Calculated properties

Q: What does r2SCAN+rVV10 give for InF in Cmcm, no. 63?
A: The volumetric mass density is 5.39 g/cc, the decomposition energy ΔEd (compound minus competing phases) is 111 meV per atom and the cohesion energy is 3.55 eV per atom.

Task: estimate the r2SCAN+rVV10 result for Ca₂SrBaTe₄ in P6₃/mmc, no. 194.
Answer: formation energy from the elements -1.97 eV per atom